- amorphous Al2O3 with 7.2 F per nm², surface F atom (bonded to 2 Al; 0.1 Å above the adsorbate-free surface's top heavy atom) beside intact adsorbed TaCl5, coverage 0.90 per nm²: r²SCAN ΔSCF on r²SCAN+rVV10 geometries (remark: its lab check passed, but had no case like this; one small patch, and a learned potential made the glass; the surface is metastable, as it has a lower form; a bond of the surface opens) fluorine 1s ionisation energy referred to the adsorbate-free surface's vacuum level after calibration against a single measured line 692.90 eV
- hydroxylated monoclinic HfO2(-111), with 2.3 terminal OH and 2.3 bridging OH per nm², F atom (in F4HMoO; bonded to Mo, and to Hf of the surface; one of 2 alike) of the adsorbed product of the step O-MoF5* + H2O → O-MoF4(OH)* + HF (earlier: MoF6 binds at O-H and loses F as HF), coverage 0.76 per nm²: PBEsol ΔSCF on r²SCAN+rVV10 geometries (remark: its lab check passed, but had no case like this; the product may have lower forms) fluorine 1s ionisation energy referred to the adsorbate-free surface's vacuum level after calibration against a single measured line 690.10 eV
- silanol-terminated SiO2 (α-cristobalite, (101) face) with 4.9 single ≡Si–OH sites per nm², F atom (in F4H2NW; bonded to W; accepting 2 H bonds from O; one of 4 alike) of the adsorbed product of the step O-WF5* + NH3 → O-WF4(NH2)* + HF (earlier: WF6 binds at O-H and loses F as HF), areal coverage of 0.61 per square nanometer: HSE06 ΔSCF on r²SCAN+rVV10 geometries (remark: its lab check passed, but had no case like this; the product may have lower forms) fluorine 1s ionisation energy referred to the adsorbate-free surface's vacuum level after calibration against a single measured line 691.34 eV